Crystal, Space group, Theory, Onset of direct absorption at 1 per μm [eV], Calculated onset above band gap [eV], Onset of direct absorption at 10 per μm [eV], Direct absorption at 589 nm [per μm], Efficiency of an ideal solar cell 0.5 μm thick by direct absorption [%]
C₇H₁₄N₄O₃, P-1, r²SCAN+rVV10 shifted to the HSE06 gap, 4.53, 0.19, 4.59, 0.00, 0.0
La₂O₇TaY, Cmcm, r²SCAN shifted to the HSE06 gap, 5.33, 0.32, 5.76, 0.00, 0.0
Ac₂Cl₇K, R-3m, r²SCAN+rVV10 shifted to the HSE06 gap, 6.42, 0.05, 6.68, 0.00, 0.0
formicaite (calcium formate), -, r²SCAN+rVV10 shifted to the HSE06 gap, 6.66, 0.17, 7.09, 0.00, 0.0